First-principles data

germanium monovacancy near the interface of Al2O3 with the (001) face of germanium, 4.7 Å into the Ge from interface 1, the upper (001) face of Ge against Al2O3, at a site bonded to 4 Ge
functional: DFT-r2SCAN
remark: one site in one model; includes a wider rearrangement of the stack; not converged with the cell's size; the same calculation in HSE06 missed its lab check
Hubbard U of the defect level, U_eff, with q = -3 as the middle charge state: 0.28 eV

InAs [F-43m, no. 216], in biaxial tension in (110), equal strains in the plane, free along its normal
functional: DFT-r2SCAN
lowest Christoffel eigenvalue ρv² over all propagation directions (14% biaxial strain): 6.7 GPa

gas-phase e⁻ + LaCl3(C5H5N) → LaCl2(C5H5N) + Cl⁺ + 2 e⁻, py: pyridine
functional: r2SCAN-D4//ωB97X-D3(BJ)
remark: not checked against measurements
thermochemical onset at 0 K: 18.02 eV

In-Ga-O in the amorphous phase (In:Ga at. ratio 3:1), O atom (neighbours Ga at 1.81 Å (which has 4 O), In at 2.09 Å (5 O), In at 2.13 Å (6 O)), defect-free, quenched sample 5, 1 eV broadening, energy scale calibrated to ZnO's measured peak
functional: r2SCAN with a full core hole
remark: not checked against measurements; a learned potential made the glass
O K-edge σ_abs at peak 1 of 3: 0.90 Mb
O K-edge XAS intensity at the top of peak 2 of 3 (as a cross section): 1.08 Mb
O K-edge absorption cross section at the 3rd of 3 peaks: 0.58 Mb